First-principles data

According to r2SCAN, a Fe substitutional on Ga in zinc-blende GaAs (F-43m) (neutral charge state, spin magnetic moment 5 μB) has a displacement of Fe from the lattice site of 0.01 Å. At the r2SCAN+rVV10 level, 5L MoSe2 (AbA/BcB/AbA/BcB/AbA) (stacking listed bottom to top, anions in uppercase) (remark: not checked against measurements) shows a valence band maximum relative to the vacuum above (at Γ) of -5.200 eV, a share of the valence band maximum on layer 1 from the bottom of 6 %, a share of the valence band maximum on layer 2 from the bottom of 27 %, a share of the valence band maximum on layer 3 from the bottom of 35 %, a share of the valence band maximum on layer 4 from the bottom of 27 % and a share of the valence band maximum on layer 5 from the bottom of 6 %. According to r2SCAN, an In atom (bonded to 5 O at 2.05 to 2.27 Å) in low-density amorphous structure of InGaZnO4 at 4.75 grams per cubic centimetre (no defects, quench #3) (remark: such values missed their lab check, which had only other elements; a learned potential made the glass) has a quadrupole coupling C_Q of ¹¹⁵In of -175 MHz and a field-gradient asymmetry η of 0.58. At the r2SCAN level, polar orthorhombic (Pca21) HfO2 with Y on 6.25% of the cation sites and compensating vacancies on 1.56% of the O sites ((001) film at 0% biaxial strain, one quasi-random Hf30Y2O63 cell, single domain, axis 1 the long one and 3 along the polarization as counted from fluorite) (remark: not checked against measurements) shows a piezoelectric constant d33,f of a clamped film (along its normal) of -3.08 pm/V. According to r2SCAN+rVV10, HfO2 (polar orthorhombic Pca2₁) doped with Sr on 6.25% of the cation sublattice and charge-balanced by vacancies on 3.12% of O sites ((111) thin film under 0% epitaxial strain, equal biaxial, one Hf30Sr2O62 SQS supercell, single-domain, Cartesian 1 along the longest lattice vector of the polar cell, 3 along +P with fluorite as the zero of polarization) has a clamped-ion piezoelectric constant e33 of 0.53 C/m², an internal-strain part of the piezoelectric constant e33 of -1.91 C/m² and a clamped-ion elastic constant C33 of 426 GPa. At the optB88-vdW//rev-vdW-DF2 level, cleavage of fluorine from surface-bound SiH3F, with SiH3 and F both staying adsorbed, on TaSi2(10-12) terminated by silicon (remark: not checked against measurements) shows a reaction energy (each species adsorbed separately) of -0.13 eV. According to PBE0-D3(BJ)//ωB97X-D3(BJ), gaseous SiCl2(NiPr2) (name: dichloro(diisopropylamido)silicon) (remark: not checked against measurements) has a vertical ionization energy of 7.51 eV, an adiabatic ionization energy of 6.44 eV, a vertical electron affinity of 1.00 eV, an adiabatic electron affinity of 2.18 eV and an anion vertical detachment energy of 3.02 eV. At the HSE06 ΔSCF on r2SCAN+rVV10 geometries level, a C atom (in C2H6Al; bonded to 3 H and Al; one of 2 alike) of reacted AlMe3 (split into C2H6Al (on O) and CH3 (on Si)) on a-SiO2 with CH3 bonded to surface Si at 4.1 groups/nm² (at a coverage of 0.69/nm²) (remark: its lab check passed, but had no case like this; one small patch, and a learned potential made the glass; other products may be lower) shows a core-level C 1s binding energy (from the vacuum level of the adsorbate-free surface, calibrated to one measured line) of 289.00 eV. According to r2SCAN+rVV10//rev-vdW-DF2, the reaction Ru(EtCp)2(g) + 14 O2(g) → Ru(s) + 14 CO2(g) + 9 H2(g) (remark: this method missed its lab check, putting depositions too far uphill) has an electronic reaction energy of -52.86 eV, a reaction free energy with each gas at 1 bar (200 °C) of -58.43 eV, a reaction free energy with each gas at 1 bar (300 °C) of -59.33 eV and a reaction free energy with each gas at 1 bar (400 °C) of -60.26 eV. At the PBEsol on r2SCAN geometries level, interstitial Na at the (0001) extrinsic stacking fault in GaN (P63mc) (q = +1) (remark: not checked against measurements) shows a segregation energy (on the lowest site in or beside the fault, negative if bound, from the side of the polar fault on which the guest's energy is lower) of 0.284 eV. According to a mean-field microkinetic model on optB88-vdW//rev-vdW-DF2 (worse than guessing on published processes), IrAl film growth on IrAl(110) (Al/Ir termination) from Ir(CH2CHCH2)3–Al(N(CH3)2)3–H2 thermal ALD cycles (doses: 10 Pa for 2 s then 100 Pa for 10 s then 100 Pa for 10 s, with 5 s purges) (remark: this model missed its lab check; the model has no sink for the precursor's carbon, so any that stays limits growth; self-limited growth) has a net Al growth per cycle (300 °C) of 1.7 atoms/nm² and a net Ir growth per cycle (300 °C) of 1.3 atoms/nm². At the transition-state theory on rev-vdW-DF2//r2SCAN+rVV10 level, the reaction Ru(C6H6)(chd) → Ru(C6H6)* + chd (Ru(C6H6)(chd) = (benzene)(1,3-cyclohexadiene)ruthenium) on amorphous WO3 slab with a surface OH density of 4.1 per nm², modeling the native oxide on tungsten (surface cell area 1.46 nm², p = 10 Pa) (remark: this method missed its lab check on sticking probabilities; a lower path may exist; from a constrained structure, not a true saddle; its electronic state is in doubt; may be too low, as electrons probably enter the slab's coarsely sampled conduction band; one patch of a glass that a learned potential made; with estimated vibrations) shows a Arrhenius activation energy of the reaction from the adsorbed state (250 °C) of 1.62 eV, a log10 of the rate constant of the reaction from the adsorbed state in s⁻¹ (250 °C) of -2.9 and a log10 of the reaction probability per collision (250 °C) of -14.0. According to LAK on r2SCAN geometries, Bi-doped InAs (F-43m, 5.6×10²⁰ cm⁻³, 3.12% of As sites substituted) (periodic impurity array (q = 0), undoped r2SCAN+rVV10 latt. params., w/o SOC) (remark: not checked against measurements) has a number of free carriers per dopant in the host's bands of 0.00. At the CCSD(T)//ωB97X-D3(BJ) level, CHF2⁻ formation from C2HF5 by gas-phase DEA with loss of neutral CF3 (parent molecule: pentafluoroethane) (remark: not checked against measurements) shows a thermochemical threshold energy at 0 K of 3.41 eV. At the r2SCAN-D4//ωB97X-D3(BJ) level, gaseous HfOI2 (name: diiodooxohafnium) (remark: not checked against measurements; probably a little low, as the bonds to iodine come out too short) shows a vertical electron affinity of 2.26 eV and an anion vertical detachment energy of 2.46 eV. At the rev-vdW-DF2//r2SCAN+rVV10 level, a full inhibitor layer of HCOOH (bound by HCOOH → CHO2* + ½ H2) on clean (100)-oriented TiN surface (1.78 nm² supercell, coverage of 5.6 molecules/nm²) (remark: r2SCAN+rVV10 missed its lab check on layers' densities and losses; its electronic state is in doubt) shows a mean reaction energy per molecule of -2.19 eV and a reaction energy of putting back the most weakly held molecule of -2.08 eV. At the r2SCAN+rVV10 level, anatase-structured TiO2–ZrO2 ordered as a (001) superlattice (layers alternately 2 and 2 cation planes thick, unstressed cell, SG P21/m) (remark: not checked against measurements) shows a mean bond length of Zr of 2.076 Å, a shortest bond of Zr of 2.033 Å, an effective coordination number of Zr of 5.8, a largest displacement of Zr from its ideal site of 0.22 Å, a mean bond length of Ti of 1.946 Å and a shortest bond of Ti of 1.841 Å. At the optB88-vdW//r2SCAN+rVV10 level, the reaction RuO4 → RuO4* (in which the surface's Si-N bond parts) at a full inhibitor layer of butylamine (bound by BuNH2 → C4H11N*; 1.7 per nm²), less one molecule per cell, on non-crystalline Si3N4 with 4.3 surface NH2 and 4.3 surface NH per square nanometer (supercell area of 1.16 nm²) (remark: not checked against measurements; a lower path may exist; from a constrained structure, not a true saddle; its edge-sharing tetrahedra may be unusually reactive; one patch of a glass that a learned potential made; the slab has a lower form) shows a transition-state energy (relative to the separated reactants) of 1.55 eV and a shift of the transition-state energy by the inhibitor (inhibited less uninhibited surface, each at its best site) of 1.36 eV. At the ωB97M(2)//PBE0-D3(BJ) level, the gas-phase reaction CH3C(NH)NH2 → CH3CN + NH3 (remark: the same calculation in ωB97M-V missed its lab check on main-group barriers) shows an activation enthalpy at 298 K (one step) of 262.9 kJ/mol. According to r2SCAN ΔSCF on r2SCAN+rVV10 geometries, an S atom (in C6H13S; bonded to C, and to 3 Mo of the surface) of reacted HexSH (split into C6H13S (on Mo) and H (on Mo)) on p(2×1)-O/Mo(110) (0.5 ML, threefold hollow) (at a coverage of 0.89/nm²) (remark: its lab check passed, but had no case like this; other products may be lower) has a core-level S 2p3/2 binding energy (from the Fermi level, calibrated to one measured line) of 162.23 eV. At the PBEsol ΔSCF on r2SCAN geometries level, O on S's site in 2H-MoS2 (P63/mmc) (2H polytype, at the measured lattice, charge 0, atom: S with 3 Mo at 2.39 to 2.40 Å, 4.1 Å from the defect) (remark: such values missed their lab check, which had only other elements) shows a core-level S 2p binding-energy shift (relative to the perfect crystal) of 0.06 eV. According to HSE06 on r2SCAN geometries, an H atom (neighbours Zn at 1.66 Å (which has 3 O), Zn at 1.80 Å (4 O); nearest O at 2.38 and 2.61 Å) at interstitial H (charge 0; as H on metal; nearest metals Zn at 1.7 Å, Zn at 1.8 Å, Zn at 2.5 Å, Zn at 3.1 Å and In at 3.3 Å) in amorphous InZnO_x (In/Zn = 1/2) (remark: a learned potential made the glass; the structure isn't a minimum in HSE06; this form is never the stable one in HSE06) has a net s spin on the atom (in its PAW sphere) of 0.128 electrons. According to HSE06 (relaxed in HSE06), interstitial H in a non-crystalline In-Ga-Zn mixed oxide (In:Ga:Zn = 5:1:3 by moles of metal) (168-atom cell, configuration 6) (remark: a learned potential made the glass; not checked against measurements; the RPA puts such levels lower in energy) has a transition level below conduction band (+1/-1, between each charge's most stable site, counting only the hydride at -1) of -1.22 eV and a transition level below conduction band (+1/-1, between each charge's most stable site) of -0.89 eV. At the PBEsol on r2SCAN+rVV10 geometries level, a P4mm KNbO3(001) ferroelectric capacitor with IrO2-terminated SrIrO3(001) top and bottom electrodes in short circuit (KO-terminated film of 17 cation planes, cubic perovskite SrIrO3 electrodes coherently strained to the film, sharp interfaces, monodomain) (remark: the same calculation in HSE06 missed its lab check; sensitive to spin; a band edge may be pinned at the Fermi level) shows an electron barrier (interface that the polarization points away from) of 0.97 eV, an electron barrier (interface that the polarization points toward) of 0.12 eV, a hole barrier (interface that the polarization points away from) of 0.57 eV and a hole barrier (interface that the polarization points toward) of 1.42 eV.